Simulation summary

Crystal; System; Method; Remark; Result
V_O–H complex near the a-HfO2/a-SiO2 interface, model 2; 0.3 Å deep in a-HfO2, measured from interface 1; HISS; "one site in one model; a lower structure may be missing; the passivant doesn't stay bonded at the defect; an unsure charge correction; not checked against measurements"; passivation reaction energy (negative if exothermic) exchanging atoms with H2 molecules (Fermi level at mid-gap of amorphous HfO2) -0.22 eV
bare wurtzite ZnO(10-10); "C atom (in C2H3O2; bonded to 2 O and C) of reacted acetic acid (split into C2H3O2 (on Zn) and H (on O)), coverage 0.75 per nm²"; r2SCAN on r2SCAN+rVV10 geometries; other products may be lower; Bader charge of C (ground state) 1.67 e
EtOH adsorbed on β-Si3N4(0001) with 6.0 Cl and 6.0 NH per nm²; coverage 0.67 per nm², reacted: split into C2H5O (on Si) and HCl (with Cl from the surface, unbound), 1 O-H bond opened; RPBE-D3//r2SCAN+rVV10; "not checked against measurements; other products may be lower"; reactive adsorption energy from the gas (negative if exothermic) -0.47 eV
alpha-Al2O3; lanthanum atom occupying an aluminum lattice site neighboring a lanthanum atom occupying an aluminum lattice site, lowest-energy configuration for each charge state; HSE; not checked against measurements; "relaxation volume (charge 0) 35.0 Å³; slope of the formation energy with tensile biaxial strain in the (001) plane (charge 0) -1205 meV/%; slope of the formation energy with tensile strain under uniaxial stress along [100] (charge 0, minimum over orientations) -446 meV/%; slope of the formation energy with tensile strain under uniaxial stress along [100] (charge 0, maximum over orientations) -409 meV/%"